Simulation summary

[ωB97M-V with measured sublimation enthalpies and rev-vdW-DF2's formation energy of the solid] reaction 2 MoOCl4(g) + 2 SiH4(g) → MoSi2(s) + MoO2Cl2(g) + 3 Cl2(g) + 4 H2(g) (remark: this method missed its lab check): ΔH_r at 298 K = 2.76 eV
[HSE06] argutite (GeO2), Hg_Ge center, total magnetic moment 2 μB for q = 0 and 1 μB for q = -1: configuration-coordinate difference ΔQ between the q = 0 and q = -1 equilibrium geometries = 1.02 amu^½ Å, maximum atomic displacement between charge states 0 and -1 = 0.10 Å
[r²SCAN] B-Nb2O5 [#15], Fe_i center (remark: a lower state may be missing): Fe local moment for q = +3 (PAW sphere) = 4.03 μB, Fe local moment for q = +2 (PAW sphere) = 3.64 μB, Fe local moment for q = +1 (PAW sphere) = 3.37 μB, Fe local moment for q = 0 (PAW sphere) = 3.22 μB
[HSE06 ΔSCF on r2SCAN geometries] cuprite Cu2O, nearest-neighbor Zn_Cu–Cl_O pair, charge 0, atom: Cl with 5 Cu at 2.18 to 2.71 Å, part of the defect (remark: such values missed their lab check, which had only other elements): ΔE_B(Cl 2p) relative to Cl_O (q = +1) = -3.57 eV
[HISS] O vacancy in the vicinity of the a-SiO2/a-HfO2 interface, 1.4 Å into the amorphous SiO2 from interface 2, total charge +1, reaction: H in the O vacancy → the vacancy + H on a nearby anion (remark: one path at one site in one model; an end point may not be fully relaxed; may include a change elsewhere in the stack; more than one step, with one saddle converged; not checked against measurements): reverse activation energy = 2.39 eV
[rev-vdW-DF2//r2SCAN+rVV10] LaCl3 (10-10), reaction La(CF3COO)* + 2 Cl* → La vacancy + LaCl2(CF3COO)(g) at a top La atom (originally bonded to 8 Cl), periodic surface cell, 1.96 nm² in area (remark: not checked against measurements): energy cost of releasing the etch product from the surface into the gas phase = 4.60 eV
[r2SCAN+rVV10] hydroxylated hexagonal La2O3(0001) (10.0 OH nm⁻²), reaction OH* + aniline → NHPh* + H2O (surface group's replacement), slab model with a 1.20 nm² lateral cell (remark: not checked against measurements; a higher saddle may lie on the way; a more strongly bound state lies off this path; the barrier may be largely the molecule's release from another site; the product isn't quite the equation's; the saddle covers only part of the step; the saddle may be that of another motion): ΔE‡ (from the adsorbed state) = 0.93 eV, ΔE‡_overall, largest rise from any state to a subsequent one, desorption step included = 1.60 eV
[r2SCAN ΔSCF on r2SCAN+rVV10 geometries] pristine AlN(10-10), Cl atom (bonded to Si, and to Al of the surface) of intact adsorbed SiHCl3, at a coverage of 1.08/nm² (remark: not checked against measurements; partly dissociated, with a bond stretched by over 18%; at best metastable, as a reacted form is lower): ΔBE(Cl 2p3/2) vs. Cl bonded to Si in SiHCl3(g) = -2.35 eV, ΔBE_initial(Cl 2p3/2) vs. Cl bonded to Si in SiHCl3(g) = -0.70 eV, final-state contribution to the Cl 2p3/2 core-level shift relative to Cl bonded to Si in gas-phase SiHCl3 = -1.65 eV
[r2SCAN+rVV10] ZrO2:Ge,Ce (3.12 and 3.12 cat%, respectively) in the monoclinic P21/c phase, stress-free, Zr30GeCeO64 SQS supercell, one configuration (remark: not checked against measurements): polycrystalline bulk modulus in the Hill approximation = 203 GPa, Hill-averaged shear modulus = 80 GPa
[optB86b-vdW] bilayer with SnS2 below and PtSSe above, AbC BaC stacking, PtSSe layered Se-Pt-S from the bottom, atomic planes listed from the bottom, A/B/C for anions, layers strained to share one in-plane unit cell (remark: not checked against measurements): electrostatic potential jump from the vacuum below to the vacuum above = -837.2 mV, interlayer C-mode frequency (rigid-layer approximation) = 15.8 cm^-1, ω_LBM (rigid layers) = 27.2 cm^-1
[r2SCAN+rVV10] initially clean TiO2-ended tetragonal SrTiO3(001) slab in which 0.8 O nm⁻² have each been replaced by 2 F, periodic surface cell, 1.21 nm² in area: ΔV_vac relative to the unmodified surface, referenced to the bulk-like potential in the slab interior = 0.41 eV
[B2GP-PLYP-D3(BJ)//ωB97X-D3(BJ)] gas-phase dissociative ionization e⁻ + Ru(CO)4(py) → Ru(CO)3(py) + CO⁺ + 2 e⁻, py: pyridine (remark: not checked against measurements): thermodynamic threshold energy at 0 K = 15.19 eV
[r²SCAN] nitrogen vacancy near the SiO2/GaN(1-100) interface, 6.2 Å into the GaN from interface 1, total charge +1, reaction: the N vacancy + H2 → 2 H on its cations (remark: one path at one site in one model; the start is hardly a minimum; not checked against measurements): E_a (forward) = 0.01 eV, reaction energy = -1.96 eV
[optB88-vdW//rev-vdW-DF2] the reaction Al(iPr-amd)(C2H5)2* → Al(iPr-amd)(C2H5)* + C2H5* on Al/Cu-terminated θ-CuAl2(101), iPr-amd: N,N'-diisopropylacetamidinate (remark: the same calculation in rev-vdW-DF2 missed its lab check): energy barrier for the surface reaction from the adsorbed initial state = 0.48 eV, E_TS relative to the gas-phase reactant = -0.77 eV
[PBEsol] a-InGaZnO4 with 6.9 surface OH sites per nm², band of the bend of OH bonded to Ga and In (mixed with the bend of OH bonded to two Zn; the 3rd highest in wavenumber of 4 such; one mode per cell) at the reacting site before the step O-H* + WF6 → O-WF5* + HF, computational cell 1.2 nm² in area (remark: such values missed their lab check in r2SCAN+rVV10; one small patch, and a learned potential made the glass): band position (harmonic approximation) = 837 cm^-1
[DD-r2SCAN] fluorite CaF2, F_i center, total magnetic moment 0 μB for q = +1 and 1 μB for q = 0 (remark: the spin is unsure; may be a broken-symmetry spin state; one vibration describes it poorly; from an extrapolated curve; such values missed their lab check): S (q = +1, from the q = 0 geometry) = 92
[r2SCAN with HSE06 band edges] zinc-blende BN, Ir_B center, dopant-favourable growth limit, (Δμ_Ir, Δμ_B) = (0, -1.6) eV with respect to the elements (remark: not converged with the cell's size; an unsure finite-size correction; not checked against measurements): E_form at the VBM (q = +2) = 6.76 eV, E_form at the VBM (q = -3) = 27.75 eV
[ωB97M-V/SMD//B3LYP-D4] cleavage of the Ge–O bond by H2O2 (O–O bond retained) in water for the GeH(SiH3)2-OH cluster model of SiGe, extra explicit H2O: 3, etchant: 1 mol/L, pathway: direct, no adduct (remark: this method missed its lab check): gas-phase electronic component of the free-energy barrier at 25 °C = 16.7 kJ mol⁻¹, solvation part of ΔG_act (continuum model, T = 25 °C) = 23.4 kJ mol⁻¹, ZPE contribution to ΔG‡ at 25 °C = -6.0 kJ mol⁻¹, thermal enthalpy correction to ΔG‡ (excluding ZPE) at 25 °C = -2.5 kJ mol⁻¹, entropic component of the activation free energy (−TΔS, 25 °C) = 56.2 kJ mol⁻¹
[ωB97M-V/C-PCM//B3LYP-D4] aqueous oxidation of the Si-Si bond of SiH(OSiH3)(SiH3)-SiH3 (a cluster model of silicon's native oxide) by ClO⁻, +3 explicit H2O, 1 M etchant, 1-step oxidation (remark: this method missed its lab check; only the oxidant's O transfer was searched, and its Cl transfer may be much faster): ΔG‡ at 25 °C (maximum rise in G from the reactants or any prior minimum) = 40.9 kJ mol⁻¹, log₁₀(k_TST/s⁻¹) per bond (25 °C, [etchant] = 1 M) = 5.6
[optB88-vdW//rev-vdW-DF2] reaction Rh(cod)(Cp)* → Rh(cyclo[CCHCHCHCH])(cod)* + H* on Rh(211), cod: 1,5-cyclooctadiene (remark: the same calculation in rev-vdW-DF2 missed its lab check; an adsorbate's ring lies on the surface, and has nearly left its metal): energy barrier for the surface reaction from the adsorbed initial state = 0.62 eV
[HSE06 on r2SCAN geometries] cubic NaCl [#225], [100] tensile deformation with full transverse and shear relaxation (remark: past the first instability in r2SCAN; on a coarse k-mesh that may miss the band edges): E_g at σ_max(r2SCAN) = 6.15 eV
[PBEsol] monoclinic HfO2(001) surface after amination, with 3.8 bridging NH2 per nm² and 3.8 bridging OH per nm², band of the bend of OH bonded to two Hf (the higher in wavenumber of 2 such; 3 modes per cell) at the reacting site before the step N-H* + HfCl4 → N-HfCl3* + HCl, computational cell 1.1 nm² in area (remark: such values missed their lab check in r2SCAN+rVV10): harmonic band position averaged over modes with intensities as weights = 1206 cm^-1
[LAK on r2SCAN geometries] amorphous Ga2O3, O atom (bonded to 3 Ga; 3.12 Å from the defect) (the higher in coupling of 2 such) at an O vacancy (charge +2; the missing O was bonded to 3 Ga; nearest metals Ga at 1.7 Å, Ga at 2.0 Å, Ga at 2.8 Å, Ga at 3.3 Å and Ga at 3.3 Å) (remark: such values missed their lab check; a learned potential made the glass; includes a lasting rearrangement of the glass): ¹⁷O quadrupolar coupling constant C_Q = 5.92 MHz
[PBEsol ΔSCF on r2SCAN+rVV10 geometries] amorphous SiO2 with 4.1 OH per nm², surface O atom (bonded to Si, and to Sb of the adsorbate; accepting an H bond from O; 0.7 Å below the adsorbate-free surface's top heavy atom; one of 2 alike) beside the adsorbed product of the step O-H* + O-Sb(NMe2)2* → (O)2Sb(NMe2)* + HNMe2 (earlier: Sb(NMe2)3 binds at O-H and loses NMe2 as HNMe2), coverage 0.69 per nm² (remark: its lab check passed, but had no case like this; one small patch, and a learned potential made the glass; the surface is metastable, as it has a lower form; the product may have lower forms; less sure, as electrons probably drifted into a level that the hole pulls down): O 1s binding energy (referenced to the vacuum level of the adsorbate-free surface, calibrated to one measured line) = 536.98 eV, ΔE_B(O 1s) relative to the substrate line = -1.19 eV